Crystal & Symmetry & System & Method & ΔH$_f$ [eV per atom] \\
\hline
ThNBr & P4/nmm, tetragonal & - & r²SCAN+rVV10 & -2.27 \\
HfTaGaC & P6$_3$mc, hexagonal & - & PBE & -0.66 \\
AcS & Fm-3m & - & r²SCAN & -2.30 \\
LaAuSn & P-62m, hexagonal & spin-restricted & r²SCAN & -0.81 \\